Calculated properties

With revTPSS, we obtain for a nanosheet of Mo1 S2 (biaxially strained in-plane by +1.2%) an ionization potential of 5.94 eV.
With PBE, we obtain for the (110) surface of Rb2SiF6 (Fm-3m) (6.1 Å film) an ionization potential of 7.89 eV.
With HSE06@PBE, we obtain for a (010) slab of As2 Ga3 P1 (Imm2) (thickness t = 18.0 Å) an ionization potential of 5.35 eV.
In experiments on In2 O3 (Ia-3), the ionisation energy is 8.15 eV. Calculations on a (001) slab of In2 O3 (C2/c) (thickness t = 10.6 Å) with PBEsol yield an ionization potential of 6.33 eV.
With PBEsol, we obtain for a (010) slab of ordered Ge₀.₅Si₀.₅O₂ (Cmmm) (thickness t = 12.3 Å) an ionization potential of 7.82 eV.
With PBEsol, we obtain for a (010) slab of ordered Hf₀.₅Zr₀.₅O₂ (P2₁/m) (thickness t = 5.4 Å) an ionization potential of 5.84 eV.
Calculations on a (11-20) slab of Na1 Sb1 Te2 (P3m1) (thickness t = 7.8 Å) with r2SCAN (remark: doubtful: the cells may differ in a second way, such as a distortion that only some of them made, so their differences needn't come from the stated change) yield an ionization potential of 5.25 eV.
Calculations on a (010) slab of In2 N5 Sc2 Y1 (Imm2) (thickness t = 6.9 Å) with PBE yield an ionization potential of 3.70 eV.